{"formula": "the gas-phase ion-pair formation e⁻ + InMe(NMe2) → InMe⁻ + NMe2⁺ (rearranged) + e⁻", "xc": "r2SCAN-D4//ωB97X-D3(BJ)", "remark": "not checked against measurements", "0 K thermochemical limit for the reaction [eV]": 6.75}
{"formula": "gas-phase dissociative ionization e⁻ + Pt(OH)(acac) → Pt(acac) + OH⁺ + 2 e⁻", "case": "acac: acetylacetonato", "xc": "PBE0-D3(BJ)//ωB97X-D3(BJ)", "remark": "not checked against measurements", "0 K thermochemical limit for the reaction [eV]": 16.53}
{"formula": "gas-phase dissociative ionization e⁻ + BCl2(StBu) → BCl(StBu) + Cl⁺ + 2 e⁻", "xc": "CCSD(T)//ωB97X-D3(BJ)", "remark": "not checked against measurements", "0 K thermochemical limit for the reaction [eV]": 17.81}
{"formula": "the gas-phase ion-pair formation e⁻ + YH(NEtMe)2 → Y(NEtMe)2⁺ (rearranged) + H⁻ + e⁻", "xc": "ωB97M-V//ωB97X-D3(BJ)", "remark": "not checked against measurements", "0 K thermochemical limit for the reaction [eV]": 7.17}
{"formula": "gas-phase dissociative ionization e⁻ + Sc(OH)(OiPr)2 → Sc(OiPr)2⁺ + OH + 2 e⁻", "xc": "ωB97M-V//ωB97X-D3(BJ)", "remark": "not checked against measurements", "0 K thermochemical limit for the reaction [eV]": 10.92}
{"formula": "gas-phase dissociative ionization e⁻ + YH(NEtMe)2 → YH(NEtMe)⁺ (rearranged) + NEtMe + 2 e⁻", "xc": "r2SCAN-D4//ωB97X-D3(BJ)", "remark": "not checked against measurements", "0 K thermochemical limit for the reaction [eV]": 8.80}